First-principles data

| Crystal | Space group | Method | Volume [A^3/atom] |
|---|---|---|---|
| Ga6 S3 Se2 Te1 | P3m1 | HSE06+D3 | 24.4 |